Calculated properties

| Crystal | Symmetry | Method | Result |
|---|---|---|---|
| NiTlIO6 | P312, #149 | DFT-r2SCAN | Tl 6s contribution to N(EF) in states per eV per Tl atom 0.006; Tl 6p contribution to N(EF) in states per eV per Tl atom 0.003; Ni 3d contribution to N(EF) in states per eV per Ni atom 0.29; I 5p contribution to N(EF) in states per eV per I atom 0.002; O 2p contribution to N(EF) in states per eV per O atom 0.049 |
| USc3Li4Se8 | R-3m, #166 | DFT-r2SCAN | Sc 3d contribution to N(EF) in states per eV per Sc atom 0.17; U 6d contribution to N(EF) in states per eV per U atom 0.12; U 5f contribution to N(EF) in states per eV per U atom 0.54; Se 4p contribution to N(EF) in states per eV per Se atom 0.023 |